| crystal | symmetry | system | theory | remark | specific surface energy [J/m^2] | observed |
|---|---|---|---|---|---|---|
| ScYN₂ | C2/m | (010) surface plane, slab thickness = 8.3 Å | GGA-PBEsol | - | 2.53 | - |
| Hf₂CSi | Pmn2₁ | (100) surface plane, slab thickness = 9.6 Å | GGA-PBEsol | - | 2.23 | - |
| TiW4 | R-3m | (0001) surface, 9.2 Å film | revPBE | doubtful: it includes the strain energy of another functional's geometry | 3.31 | - |
| Zn₄Se₂TeS | I4̄2m | (100) surface plane, slab thickness = 11.4 Å | WC | doubtful: it includes the strain energy of another functional's geometry | 0.93 | - |
| Li₄NH (lithium nitride hydride) | I4₁/a | (001) surface plane, slab thickness = 4.9 Å | WC | doubtful: it includes the strain energy of another functional's geometry | 0.83 | - |
| Cs₂SnI₆ (cesium tin(IV) iodide) | Fm3̄m | (111) surface plane, slab thickness = 20.0 Å | PBE+D3(BJ) | doubtful: it includes the strain energy of another functional's geometry | 0.15 | - |
| Ga | Cmce | (100) surface, 9.1 Å film | PET-OMAD-S (machine-learned potential) | - | 0.59 | Ga (Cmce): mean surface energy 0.77 J/m² (293 K) |
| Al₃TaTi₂ | Pmmm | (110) surface plane, slab thickness = 4.6 Å | GGA-PBEsol | - | 2.00 | - |
| B2 CoFe | Pm-3m | (110) surface, 12.1 Å film | PET-OMat-S (machine-learned potential) | - | 2.31 | - |
| CoAl (cobalt aluminide) | R3̄m | (101̄0) surface plane, slab thickness = 6.3 Å | GGA-PBE | - | 1.50 | - |
| Pt2GeSi | Pmn21 | (100) surface, 5.4 Å film | PET-OMat-S (machine-learned potential) | - | 1.18 | - |
| A-type scandium oxide | - | (112̄0) surface plane, slab thickness = 10.1 Å | GGA-PBEsol | - | 1.62 | - |